Calculated properties

Pd4SnU (F-43m)
functional: HSE06 hybrid DFT
remark: doubtful
E_f: -0.61 eV/atom

Sc4RuPd2Zn (R-3m)
functional: DFT-LDA
electronic DOS in a window of about ±0.2 eV centered on the Fermi energy: 0.586 states/eV per atom